Computed values

Q: What does rev-vdW-DF2 give for Zn(C<sub>2</sub>H<sub>5</sub>)<sub>2</sub>* on Ru(0001) bearing 3.1 pre-adsorbed N,N′-dimethylacetamidinate (Me-amd) ligands per nm² (1.59 nm² cell, Me-amd: N,N'-dimethylacetamidinate)?
A: The shortest interfacial Zn–Ru bond, adsorbate Zn to surface Ru is 2.73 angstrom, the intramolecular Zn–C bond length of the adsorbed species is 2.06 angstrom and the C–C bond length in the adsorbate is 1.53 angstrom.